Q: What does r2SCAN+rVV10 give for one Ag atom on free-standing monolayer h-BN with a single B vacancy, at 4% biaxial tension (where it lands, in a periodic sheet of 71 atoms)?
A: The highest occupied molecular orbital (HOMO) energy with respect to the vacuum on the atom's side of the sheet is -5.84 eV and the E_LUMO vs. vacuum level on the side with the atom is -4.31 eV.

Q: What does r2SCAN+rVV10 give for one K atom on a free-standing GaSe monolayer missing one Se atom from its upper face (where it lands from above, in a periodic sheet of 63 atoms)?
A: The highest occupied molecular orbital (HOMO) energy with respect to the vacuum on the atom's side of the sheet is -3.99 eV and the E_LUMO vs. vacuum level on the side with the atom is -3.42 eV.

Q: What does HSE06+rVV10 on r2SCAN+rVV10 geometries give for Sc on free-standing 1L h-BN with an H-passivated single-ring hexavacancy, one H on each of its 6 edge atoms (where it lands, in a periodic sheet of 72 atoms)?
A: The highest occupied molecular orbital (HOMO) energy with respect to the vacuum on the atom's side of the sheet is -3.67 eV and the E_LUMO vs. vacuum level on the side with the atom is -1.95 eV.

Task: estimate the r2SCAN+rVV10 result for lone Al atom on a free-standing 1H-MoS2 sheet, one layer thick, with Re substituting for one Mo (where it lands, in a periodic sheet of 81 atoms).
Answer: highest occupied molecular orbital (HOMO) energy with respect to the vacuum on the atom's side of the sheet -4.64 eV and E_LUMO vs. vacuum level on the side with the atom -4.26 eV